LDA run on PbSeTeZn, isolated sheet, two layers, turned 180°, Se over Zn finished: bilayer E_bind per unit area = 0.178 J m⁻²
HSE06+BSE run on S2Si, isolated sheet, two layers, parallel, S over a deeper S finished: Eb^exc of the direct-exciton ground state = 0.619 eV, lowest dipole-allowed exciton energy = 2.524 eV